Calculated properties

## AlGaGe2O7 (Cc)
SevenNet-l3i5 (machine-learned potential) results
shear modulus (Hill average): 53.68 GPa
Young's modulus (Hill average): 136.6 GPa
highest zone-centre vibration of the computed cell: 921.7 cm⁻¹
energy of mixing from Al2Ge2O7 and Ga2Ge2O7 in the C2/c structure: 1.171 meV/atom
Poisson's ratio (Hill average): 0.272
longitudinal speed of sound in a polycrystal: 6.270 km/s

## Ag2HgGeTe4 (I-42m)
PET-OMAD-S+D3(BJ) (machine-learned potential) results
shear modulus (Hill average): 13.43 GPa
Young's modulus (Hill average): 37.03 GPa
elastic constant C11: 61.48 GPa
elastic constant C12: 45.14 GPa
elastic constant C13: 45.84 GPa
elastic constant C33: 59.97 GPa

## CdZn4SeTe4 (Imm2)
Stillinger-Weber (force field) results
shear modulus (Hill average): 22.71 GPa
Young's modulus (Hill average): 59.79 GPa
Poisson's ratio (Hill average): 0.317
longitudinal speed of sound in a polycrystal: 3.863 km/s
transverse speed of sound in a polycrystal: 2.001 km/s
elastic Debye temperature: 219.1 K

## K2LiBP2 (C2/m)
MACE-MPA-0 (machine-learned potential) results
shear modulus (Hill average): 12.35 GPa
Young's modulus (Hill average): 31.94 GPa
highest zone-centre vibration of the computed cell: 1087 cm⁻¹
Poisson's ratio (Hill average): 0.293
longitudinal speed of sound in a polycrystal: 4.834 km/s
transverse speed of sound in a polycrystal: 2.616 km/s

## AuAg₄ intermetallic (I4/mmm, #139)
PET-OMat-S (machine-learned potential) results
shear modulus (Hill average): 21.81 GPa
Young's modulus (Hill average): 60.79 GPa
elastic constant C11: 129.7 GPa
elastic constant C12: 66.13 GPa
elastic constant C13: 88.59 GPa
elastic constant C33: 111.9 GPa

## Ta₃NbCo₈Al₄ intermetallic (Pm3̄m, #221)
MACE-MPA-0 (machine-learned potential) results
shear modulus (Hill average): 69.91 GPa
Young's modulus (Hill average): 190.6 GPa
highest zone-centre vibration of the computed cell: 336.1 cm⁻¹
energy of mixing from NbCo2Al and TaCo2Al in the Fm-3m structure: -1.101 meV/atom
Poisson's ratio (Hill average): 0.363
longitudinal speed of sound in a polycrystal: 5.771 km/s

## Cs2Rb2AgAu3S2Se2 (P1)
PET-MAD-S 1.6 (machine-learned potential) results
shear modulus (Hill average): 5.89 GPa
Young's modulus (Hill average): 15.61 GPa
highest zone-centre vibration of the computed cell: 330.6 cm⁻¹
energy of mixing from CsRbAg2SSe and CsRbAu2SSe in the Amm2 structure: -8.273 meV/atom
Poisson's ratio (Hill average): 0.325
longitudinal speed of sound in a polycrystal: 2.112 km/s

## magnesium lead tin sulfide (MgPb₂Sn₂S₅) (R3m, #160)
MACE-MPA-0 (machine-learned potential) results
shear modulus (Hill average): 22.85 GPa
Young's modulus (Hill average): 60.15 GPa
elastic constant C11: 77.25 GPa
elastic constant C12: 37.08 GPa
elastic constant C13: 44.93 GPa
elastic constant C33: 85.20 GPa